Q: What does r2SCAN give for a neutral O monovacancy (V_O) in FeB2O4 [C2/c]?
A: The change in net magnetic moment per vacancy is 0.00 μB.

Q: What does r2SCAN give for Rh2Ca3 [I4/mmm] (no spin)?
A: The formation energy is -0.30 eV atom⁻¹.

Task: estimate the r2SCAN result for MnScGe [P-62m].
Answer: formation energy -0.68 eV atom⁻¹

Q: What does r2SCAN give for a neutral N monovacancy (V_N) in Al3Ca3N5 [P-1] (N-rich)?
A: The formation energy is 4.46 eV.